First-principles data

Q: What does r²SCAN+U give for MnAlSiO5 in Pnnm?
A: The Al NQCC (absolute value) is 0.972 MHz, the position of the highest-frequency peak in the aluminum NQR spectrum is 0.258 MHz, the principal component of the electric field gradient at the silicon site is 2.47 ×10²¹ V/m² and the EFG asymmetry parameter η at the Si site is 0.44.

Task: estimate the r²SCAN+rVV10 result for Na3BiO(OH)4·2H2O in P-1.
Answer: me* 1.80 m_e

Task: estimate the r²SCAN+rVV10 result for LiCeIBr₄ in No. 12.
Answer: principal component of the electric field gradient at the lithium site 0.023 ×10²¹ V/m², EFG asymmetry parameter η at the Li site 0.67, Li NQCC (absolute value) 0.022 MHz, position of the highest-frequency peak in the lithium NQR spectrum 0.012 MHz, principal component of the electric field gradient at the cerium site -8.48 ×10²¹ V/m² and EFG asymmetry parameter η at the Ce site 0.88

Q: What does r²SCAN+rVV10 give for RbPCl6 in C2/c?
A: The hole effective mass at 16° from the normal to the ab plane is 2.2 m_e, the hole eff. mass (16° from a) is 6.8 m_e and the mh* (∥ b) is 7.5 m_e.

Q: What does r²SCAN+rVV10 give for Y₂Sc₄Se₉ in No. 165?
A: The E_hull is 52 meV per atom, the cohesive energy is 5.32 eV atom⁻¹ and the mass density is 4.64 g/cm3.

Q: What does r²SCAN give for Pt₈Zn₂Ga in No. 12?
A: The Drude plasma energy ħΩ_p is 3.47 eV, the vF,rms is 3.05 ×10⁵ m/s, the figure of merit ρ0λ is 15.6 ×10⁻¹⁶ Ω m², the min. plasma freq. is 3.35 eV, the Drude plasma energy (maximum over directions) is 3.60 eV and the resistivity scaling figure of merit ρλ for the best axis is 13.2 ×10⁻¹⁶ Ω m².

Q: What does r²SCAN+rVV10 shifted to the HSE06 gap give for FrKTl₂Cl₈ in No. 82?
A: The long-wavelength limit of the optical refractive index n∞ is 1.76, the high-frequency dielectric constant is 3.09, the real refractive index (589 nm) is 1.81, the long-wavelength birefringence is 0.020, the optical anisotropy Δn (589 nm) is 0.022 and the Vd is 20.

Task: estimate the r²SCAN result for Nb2Co3Ir3 in P-6m2.
Answer: DOS at EF 0.49 per eV per atom

Task: estimate the r²SCAN+U+rVV10 shifted to the HSE06 gap result for Tl2NiMn2O6 in R-3.
Answer: calculated optical absorption onset relative to Eg 0.90 eV, threshold energy for direct absorption of 10 per micrometer 3.00 eV, coefficient of direct absorption for 589 nm light 0.00 per μm and photovoltaic efficiency limit of a 0.5 μm film from direct optical transitions 8.1 %

Task: estimate the r²SCAN+rVV10 result for SrSnSe₂ in No. 11.
Answer: electron occupation of the 5s subshell per tin atom 1.9, tin 5s band centre (filled states only, valence band top at zero) -6.02 eV, electron occupation of the 5p subshell per tin atom 1.7, electron occupation of the 4p subshell per selenium atom 5.0 and selenium 4p band centre (filled states only, valence band top at zero) -2.77 eV

Q: What does r²SCAN give for Sc2SbO in Pmmn?
A: The compression modulus is 103 GPa.

Task: estimate the r²SCAN+rVV10 result for CsTl₃U₂Te₆ in No. 12.
Answer: calculated bandgap energy 0.4 eV